DFT results

## Al<sub>3</sub>BP<sub>4</sub> (Cm)
r²SCAN results
⟨d<sub>NN</sub>⟩ for P: 2.121 angstrom

## AsFr<sub>4</sub>HgP (P2<sub>1</sub>/m)
HSE06 results
⟨d<sub>NN</sub>⟩ for P: 2.398 angstrom
⟨d<sub>NN</sub>⟩ for As: 2.503 angstrom

## Ca₂InGaPN (Imm2)
r²SCAN results
⟨d<sub>NN</sub>⟩ for P: 2.344 angstrom

## Ba<sub>2</sub>Br<sub>2</sub>CNP (Cm)
r²SCAN results
remark: doubtful
⟨d<sub>NN</sub>⟩ for P: 1.674 angstrom

## As<sub>5</sub>B<sub>4</sub>Ga<sub>2</sub>In<sub>2</sub>P<sub>3</sub> (P1)
PBEsol results
⟨d<sub>NN</sub>⟩ for P: 2.004 angstrom